Simulation summary

Compound, Space group, System, Functional, Remark, ⁴⁷Ti hyperfine matrix eigenvalue with the smallest absolute value [MHz], Intermediate-magnitude principal value of the ⁴⁷Ti hyperfine tensor [MHz], ⁴⁷Ti principal hyperfine coupling constant (largest in magnitude) [MHz], Core correction A1c to the isotropic ⁴⁷Ti HFCC [MHz]
rutile TiO2, P42/mnm, "Ir on Ti's site, charge +2, spin 3/2, about D2h symmetry, nucleus: Ti with 6 O at 1.86 to 2.06 Å, 3.06 Å from the atom with the most spin, mean of 2 alike", HSE06, hardly checked against measurements for such a metal, -2.73, -3.11, -4.90, -0.12
HfZrO4, Pc, "Al on Zr's site next to Ti on Hf's site, polar orthorhombic phase, Hf and Zr in alternate (001) planes, charge 0, spin 1/2, about C1 symmetry, nucleus: Ti with 7 O at 1.89 to 2.60 Å, part of the defect, 3.21 Å from the atom with the most spin", HSE06, "transition-metal guests' couplings missed their lab check; a lower, rearranged state exists", -0.03, 0.40, 0.41, -0.21